Simulation summary

Mn2CoSb in F-43m, (110) surface, 4.2 Å film
functional: SCAN+rVV10
density of states N(E) averaged over approximately EF ± 0.2 eV: 0.503 states/eV per atom
spin polarisation of the electronic states near the Fermi level: -53.79 %
maximum spin magnetic moment on a single atom: 3.956 μ_B

Y4Ru2Ag, (0001) film, about 8 Å thick (on the ordered crystal's own axes), with La for the outermost Y
functional: GGA-PBEsol
density of states N(E) averaged over approximately EF ± 0.2 eV: 0.538 states/eV per atom

MgOsO₄, (010)-oriented slab, about 13 Å thick ({110} on the underlying tetragonal axes), with Se for the outermost O
functional: TASK
density of states N(E) averaged over approximately EF ± 0.2 eV: 0.267 states/eV per atom
spin polarisation of the electronic states near the Fermi level: 51.59 %

Ca6Pt5Ag, (010) film, about 7 Å thick ({110} on the underlying cubic axes)
functional: HSE
remark: doubtful
density of states N(E) averaged over approximately EF ± 0.2 eV: 0.218 states/eV per atom

Hf3RhCo2Al3 in P-62m, (10-10) surface, 11.9 Å film
functional: GGA-PBEsol
density of states N(E) averaged over approximately EF ± 0.2 eV: 0.743 states/eV per atom

Ti2V2Ir in I4/mmm, (110) surface, 4.3 Å film
functional: r²SCAN
density of states N(E) averaged over approximately EF ± 0.2 eV: 1.599 states/eV per atom

titanium monoselenide (TiSe) in No. 62, (110) surface, 4.5 Å film
functional: r2SCAN+SOC
density of states N(E) averaged over approximately EF ± 0.2 eV: 1.048 states/eV per atom

TiSbSe4 in C2/m
functional: DFT-LDA
density of states N(E) averaged over approximately EF ± 0.2 eV: 0.462 states/eV per atom
Voigt–Reuss–Hill shear modulus: 20.83 GPa
modulus of elasticity (Hill average): 54.03 GPa
Hill-averaged Poisson ratio: 0.297

TaRuRhGa(100) surface in No. 119, 8.2 Å film
functional: HISS
density of states N(E) averaged over approximately EF ± 0.2 eV: 0.476 states/eV per atom

D023 MgAg3 in I4/mmm
functional: HSE
density of states N(E) averaged over approximately EF ± 0.2 eV: 0.208 states/eV per atom

ordered Hf₀.₅Ti₁.₅Mn(101) surface in No. 123, 11.4 Å film
functional: GGA-PBEsol
density of states N(E) averaged over approximately EF ± 0.2 eV: 1.044 states/eV per atom
spin polarisation of the electronic states near the Fermi level: -14.96 %
maximum spin magnetic moment on a single atom: 2.942 μ_B

CrZn₄ in No. 87
functional: HSE
density of states N(E) averaged over approximately EF ± 0.2 eV: 0.235 states/eV per atom
spin polarisation of the electronic states near the Fermi level: -20.98 %
maximum spin magnetic moment on a single atom: 3.942 μ_B

Al₅Si in No. 189
functional: HSE12s
density of states N(E) averaged over approximately EF ± 0.2 eV: 0.399 states/eV per atom

LaRhAl₂, (001)-oriented slab, about 11 Å thick (on the ordered crystal's own axes), with In for the outermost Al
functional: r²SCAN
density of states N(E) averaged over approximately EF ± 0.2 eV: 0.672 states/eV per atom

Ti5Au2Al in I4/mmm, (100) surface, 8.0 Å film
functional: HSEsol
density of states N(E) averaged over approximately EF ± 0.2 eV: 0.572 states/eV per atom

Y₂Ni₆B in No. 225
functional: vdW-DF3-opt2
remark: doubtful: the average over energy may be far from the value at the Fermi level itself, and can even change the other way
density of states N(E) averaged over approximately EF ± 0.2 eV: 0.690 states/eV per atom

Sn₅Te₆(110) surface in No. 12, 12.4 Å film
functional: r2SCAN+D3(BJ)-ATM
density of states N(E) averaged over approximately EF ± 0.2 eV: 0.432 states/eV per atom

CoSn4 in I41/acd, (001) surface, 17.3 Å film
functional: BEEF-vdW
remark: doubtful
density of states N(E) averaged over approximately EF ± 0.2 eV: 0.569 states/eV per atom

Pd₇SnGe₂ in No. 139
functional: r²SCAN
density of states N(E) averaged over approximately EF ± 0.2 eV: 0.349 states/eV per atom

TaPd₂Cu(110) surface in No. 123, 6.0 Å film
functional: GGA-PBEsol
remark: doubtful
density of states N(E) averaged over approximately EF ± 0.2 eV: 0.523 states/eV per atom

VB₃(112̄0) surface in No. 166, 7.3 Å film
functional: TASK
density of states N(E) averaged over approximately EF ± 0.2 eV: 0.269 states/eV per atom

Y2Ni2Sn in Immm, (010) surface, 11.1 Å film
functional: r2SCAN+rVV10
density of states N(E) averaged over approximately EF ± 0.2 eV: 0.665 states/eV per atom

Ir₂Co₂NiAl₅, (110)-oriented slab, about 8 Å thick ({101} on the underlying tetragonal axes)
functional: BLYP
density of states N(E) averaged over approximately EF ± 0.2 eV: 0.599 states/eV per atom

BaCuTeO₆(112̄0) surface in No. 149, 10.3 Å film
functional: GGA-PBEsol
density of states N(E) averaged over approximately EF ± 0.2 eV: 0.719 states/eV per atom